DFT results

At the r2SCAN level, Na2RuF6 (P42/mnm) shows a Néel transition temperature of 0.60 K, a magnetic ordering temperature in the mean-field approximation of 1.5 K, a Curie-Weiss temperature θCW of -1.9 K, an energy width of the spin-wave spectrum of 0.42 meV and a spin-wave velocity vsw (maximum) of 0.22 km s⁻¹.

At the r2SCAN level, CrCoZn₂ (P4mm) shows a Néel transition temperature of 1130 K, a magnetic ordering temperature in the mean-field approximation of 1750 K, a Curie-Weiss temperature θCW of -2090 K, an energy width of the spin-wave spectrum of 344 meV, a spin-wave velocity vsw (maximum) of 110 km s⁻¹ and a minimum spin-wave velocity of 69 km s⁻¹.

At the r2SCAN+U+rVV10 level, Tl₂VBr₅ (Cmcm) shows a Néel transition temperature of 5.5 K, a magnetic ordering temperature in the mean-field approximation of 7.7 K, a Curie-Weiss temperature θCW of -0.81 K and an energy width of the spin-wave spectrum of 2.7 meV.

According to r2SCAN+U, cubic KMnF₃ has a Néel transition temperature of 87 K, a magnetic ordering temperature in the mean-field approximation of 123 K, a Curie-Weiss temperature θCW of -134 K, an energy width of the spin-wave spectrum of 13 meV and a spin-wave velocity vsw (maximum) of 4.7 km s⁻¹. As measured, KMnF3 (Pm-3m) has a Néel temperature of 88.3 K (single crystal, magnetic torsion) and a Curie-Weiss temperature of -158 K.

At the r2SCAN level, SrGaIrO₅ (C2/c) (remark: With all its spins parallel, the crystal lies 26 meV per spin above this order in r2SCAN, which is far less than in the model. So its spins don't follow the model, and none of these values can be relied on) shows a Néel transition temperature of 185 K, a magnetic ordering temperature in the mean-field approximation of 292 K, a Curie-Weiss temperature θCW of -214 K, an energy width of the spin-wave spectrum of 119 meV, a spin-wave velocity vsw (maximum) of 52 km s⁻¹ and a minimum spin-wave velocity of 26 km s⁻¹.

At the r2SCAN+U level, Li₄CrNbW₂O₁₂ (P1) shows a Néel transition temperature of 4.1 K, a magnetic ordering temperature in the mean-field approximation of 10 K and a Curie-Weiss temperature θCW of -18 K.

At the r2SCAN+U level, beta-VO(SO₄) (Pnma) shows a Néel transition temperature of 6.1 K, a magnetic ordering temperature in the mean-field approximation of 13 K, a Curie-Weiss temperature θCW of -6.9 K, an energy width of the spin-wave spectrum of 8.2 meV, a spin-wave velocity vsw (maximum) of 2.0 km s⁻¹ and a minimum spin-wave velocity of 1.0 km s⁻¹. Experimentally, it has a Néel temperature of 25 K (β).

At the r2SCAN+U level, Li2CoMn(PO4)2 (P21/m) shows a Néel transition temperature of 35 K, a magnetic ordering temperature in the mean-field approximation of 50 K, a Curie-Weiss temperature θCW of -46 K, an energy width of the spin-wave spectrum of 8.8 meV, a spin-wave velocity vsw (maximum) of 2.5 km s⁻¹ and a minimum spin-wave velocity of 1.6 km s⁻¹.

At the r2SCAN+U level, TiNbO₄ (P2₁/c) shows a Néel transition temperature of 44 K, a magnetic ordering temperature in the mean-field approximation of 62 K, a Curie-Weiss temperature θCW of -9.1 K, an energy width of the spin-wave spectrum of 54 meV, a spin-wave velocity vsw (maximum) of 15 km s⁻¹ and a minimum spin-wave velocity of 6.6 km s⁻¹.

According to r2SCAN+U, BaNi2(PO4)2 (R-3) has a Néel transition temperature of 11 K, a magnetic ordering temperature in the mean-field approximation of 23 K, a Curie-Weiss temperature θCW of -22 K, an energy width of the spin-wave spectrum of 5.9 meV, a spin-wave velocity vsw (maximum) of 3.4 km s⁻¹ and a minimum spin-wave velocity of 0.14 km s⁻¹. Measurements on it find a Néel temperature of 23.6 K (neutron scattering).

According to r2SCAN+U, Tl₂MoCl₂F₄ (C2/m) has a Néel transition temperature of 1.3 K, a magnetic ordering temperature in the mean-field approximation of 1.9 K, a Curie-Weiss temperature θCW of -1.2 K, an energy width of the spin-wave spectrum of 0.65 meV, a spin-wave velocity vsw (maximum) of 0.37 km s⁻¹ and a minimum spin-wave velocity of 0.14 km s⁻¹.

According to r2SCAN+U, MnP2O6 (C2/c) has a Néel transition temperature of 9.7 K, a magnetic ordering temperature in the mean-field approximation of 13 K, a Curie-Weiss temperature θCW of -5.2 K, an energy width of the spin-wave spectrum of 1.8 meV, a spin-wave velocity vsw (maximum) of 0.69 km s⁻¹ and a minimum spin-wave velocity of 0.28 km s⁻¹.